Within r²SCAN, orthorhombic Ti2Rh5Au (space group Pbam) is found to have an electrons per atom (filled shells, Ti 3d) of 2.8, a band centre from the Fermi level (filled shells, Ti 3d) of -2.43 eV, an electrons per atom (filled shells, Rh 4d) of 8.2, a band centre from the Fermi level (filled shells, Rh 4d) of -2.80 eV, an electrons per atom (filled shells, Au 5d) of 9.5 and a band centre from the Fermi level (filled shells, Au 5d) of -5.37 eV.
RbMo3S3 (space group P63/m) was studied in r²SCAN, where its electrons per atom (filled shells, Rb 4p) equals 6.0, its band centre from the Fermi level (filled shells, Rb 4p) equals -12.30 eV, its electrons per atom (filled shells, Mo 4d) equals 5.1, its band centre from the Fermi level (filled shells, Mo 4d) equals -3.40 eV, its electrons per atom (filled shells, S 3p) equals 4.7 and its band centre from the Fermi level (filled shells, S 3p) equals -4.46 eV.
Within r²SCAN, rhombohedral La2Au6Ga3 (space group R-3c) is found to have an electrons per atom (filled shells, La 5d) of 2.1, a band centre from the Fermi level (filled shells, La 5d) of -2.79 eV, an electrons per atom (filled shells, La 4f) of 0.2, a band centre from the Fermi level (filled shells, La 4f) of -2.41 eV, an electrons per atom (filled shells, Au 5d) of 9.6 and a band centre from the Fermi level (filled shells, Au 5d) of -4.98 eV.
Within r²SCAN+U, orthorhombic MnInF5 (space group Immm) is found to have an electrons per atom (filled shells, Mn 3d) of 5.1, a band centre from the valence band top (filled shells, Mn 3d) of -2.05 eV, an electrons per atom (filled shells, In 5s) of 0.4, a band centre from the valence band top (filled shells, In 5s) of -6.77 eV, an electrons per atom (filled shells, In 5p) of 0.5 and a band centre from the valence band top (filled shells, In 5p) of -4.84 eV.